| Crystal | Symmetry | Method | Result |
|---|---|---|---|
| tantalum palladium platinum germanide Ta2PdPtGe2 | Pmc21, #26 | SG4 | density of states within about 0.4 eV of the Fermi level 0.541 states/eV per atom |
| yttrium nickel germanide YNi2Ge2 | I4/mmm, #139 | r²SCAN | energy of formation -0.72 eV per atom |